DFT results

1. PtTiSi in F$\bar{4}$3m: WC net magnetic moment 0.06 μB per atom
2. Mg$_3$CdTe$_4$ in P$\bar{4}$3m: PET-MAD-S 1.6 (machine-learned potential) shear modulus (Hill average) 11.50 GPa, Young's modulus (Hill average) 31.17 GPa, elastic constant C11 44.34 GPa, elastic constant C12 31.58 GPa, elastic constant C44 17.06 GPa, Poisson's ratio (Hill average) 0.355
3. InLiO in P4/mmm, under 2.5 GPa: GGA-PBEsol density of states within about 0.2 eV of the Fermi level 0.145 states/eV per atom
4. MgCdS$_2$ in R3m, under biaxial strain of +2% in the (0001) plane: HSE06@PBE theoretical band gap 2.85 eV
5. BaFe2P2 in I4/mmm, at 5 GPa: GGA-PBEsol change in volume -4.633 %
6. ScTaO$_4$ in Cmmm, constrained to the AlTaO$_4$ lattice: WC theoretical smallest direct gap 2.614 eV
7. HgMnTe$_2$ in P$\bar{4}$m2, under biaxial strain of +1.5% in the (001) plane: DFT-LDA largest spin moment on one atom 3.931 μB, energy relative to the unstrained cell 1.650 meV/atom, mean in-plane stress, positive in tension 0.595 GPa
8. α-Sn in Fd-3m: GGA-PBE density 5.397 g/cm³, mean distance to the nearest neighbour 2.873 Å, lattice constant a 6.636 Å, mean distance from the Sn site to its 4 nearest neighbours 2.873 Å [observed: density 5.77 g/cm³ (α (gray tin, diamond cubic)), a = 6.489 Å (alpha)]